clean Si(001)-2×1, with its top layer of Sb, neutral N atom on Si's site, 2.36 nm² cell; HSE06-D3(BJ)//r²SCAN+rVV10 (remark: r2SCAN+rVV10 missed its lab check; includes a rearrangement of the surface); segregation energy from the ninth atomic layer to the second atomic layer (negative if favourable) -0.39 eV; segregation energy from the ninth atomic layer to the third atomic layer (between the dimer rows) (negative if favourable) 0.17 eV; segregation energy from the ninth atomic layer to the third atomic layer (under a dimer row) (negative if favourable) -0.52 eV; segregation energy from the ninth atomic layer to the fourth atomic layer (between the dimer rows) (negative if favourable) 0.09 eV; segregation energy from the ninth atomic layer to the fourth atomic layer (under a dimer row) (negative if favourable) -0.29 eV; segregation energy from the ninth atomic layer to the sixth atomic layer (negative if favourable) 0.00 eV
clean Si(001)-(2×1) capped with a single atomic layer of As, neutral N atom on Si's site, in-plane supercell area 2.36 nm²; RPBE//r²SCAN+rVV10 (remark: r2SCAN+rVV10 missed its lab check; includes a rearrangement of the surface); segregation energy from the ninth atomic layer to the second atomic layer (negative if favourable) 0.06 eV; segregation energy from the ninth atomic layer to the third atomic layer (under a dimer row) (negative if favourable) -0.62 eV; segregation energy from the ninth atomic layer to the fourth atomic layer (between the dimer rows) (negative if favourable) 0.19 eV; segregation energy from the ninth atomic layer to the fourth atomic layer (under a dimer row) (negative if favourable) -0.37 eV; segregation energy from the ninth atomic layer to the sixth atomic layer (negative if favourable) 0.03 eV